Calculated properties

| Crystal | Case | Theory | Remark | Result |
|---|---|---|---|---|
| bare monoclinic HfO2(-111) | C atom (in C9H17N2Zr; bonded to H, 2 C and Zr; one of 5 alike) of the adsorbed product of the step ZrCp(NMe2)3 → Zr(C5H5)(NMe2)2* + NMe2*, coverage 0.76 per nm² | r2SCAN+rVV10 | the product may have lower forms | d(C–H) 1.08 angstrom; min. C-C bond distance 1.41 angstrom; maximum C–C bond length 1.42 angstrom; d(C–Zr) 2.55 angstrom; height relative to the topmost heavy atom of the surface before adsorption 2.9 angstrom |
| a-Si3N4 terminated by F (4.3 nm⁻²) and NH (4.3 nm⁻²) | C atom (bonded to 3 H and O) of intact adsorbed MeOH, surface coverage 0.86 nm⁻² | r2SCAN+rVV10 | one small patch, and a learned potential made the glass; the surface is metastable, as it has a lower form | d(C–H) 1.09 angstrom; d(C–O) 1.44 angstrom; height relative to the topmost heavy atom of the surface before adsorption 1.2 angstrom |
| Si0.5Ge0.5(100) with every Si–Ge dimer saturated by OH (on Si) and H (on Ge), adjacent dimers in a row oppositely oriented | C atom (in C2H6In; bonded to 3 H and In; one of 2 alike) of the adsorbed product of the step O-H* + InMe3 → O-InMe2* + CH4, surface coverage 0.82 nm⁻² | r2SCAN+rVV10 | one random arrangement of the alloy; the product may have lower forms | d(C–H) 1.09 angstrom; d(C–In) 2.13 angstrom; height relative to the topmost heavy atom of the surface before adsorption 2.1 angstrom |
| hydroxylated α-Al2O3(0001), with 15.3 bridging OH per nm² | C atom (in C10H14IrO4; bonded to H and 2 C; C-C 1.40 to 1.42 Å) of the adsorbed product of the step O-H* + Ir(acac)3 → O-Ir(acac)2* + Hacac, coverage 0.73 per nm² | r2SCAN+rVV10 | the product may have lower forms | d(C–H) 1.08 angstrom; height relative to the topmost heavy atom of the surface before adsorption 4.2 angstrom |
| Ru(0001), with a full layer of H in fcc hollows | C atom (bonded to 2 H, N and C; one of 4 alike) of intact adsorbed SiH2(NEt2)2, coverage 0.63 per nm² | r2SCAN+rVV10 | at best metastable, as a reacted form is lower | d(C–H) 1.09 angstrom; d(C–N) 1.48 angstrom; r(C-C) 1.52 angstrom; height relative to the topmost heavy atom of the surface before adsorption 3.5 angstrom |
| clean (100) surface of germanium with p(2×2) ordering of buckled dimers | C atom (bonded to 3 H and Si; one of 3 alike) of intact adsorbed SiHMe3, surface coverage 0.78 nm⁻² | r2SCAN+rVV10 | - | d(C–H) 1.09 angstrom; d(C–Si) 1.85 angstrom; height relative to the topmost heavy atom of the surface before adsorption 2.0 angstrom |
| hydroxylated anatase TiO2(001) at a terminal OH coverage of 4.7 nm⁻² | C atom (in C3H9O3Ti; bonded to 3 H and O; one of 3 alike) of the adsorbed product of the step O-H* + Ti(OMe)4 → O-Ti(OMe)3* + MeOH, surface coverage 0.78 nm⁻² | r2SCAN+rVV10 | the real surface's full reconstruction is left out; the product may have lower forms | d(C–H) 1.09 angstrom; d(C–O) 1.42 angstrom; height relative to the topmost heavy atom of the surface before adsorption 1.3 angstrom |
| α-cristobalite SiO2(101) with 2.4 OSiMe3 and 2.4 OH per nm² | C atom (in a molecule with no bond to the surface; bonded to 2 H and 2 C) of intact adsorbed Si(nPr)(OMe)3, coverage 0.61 per nm² | r2SCAN+rVV10 | one of several forms of this termination | d(C–H) 1.10 angstrom; min. C-C bond distance 1.52 angstrom; maximum C–C bond length 1.53 angstrom; height relative to the topmost heavy atom of the surface before adsorption 1.7 angstrom |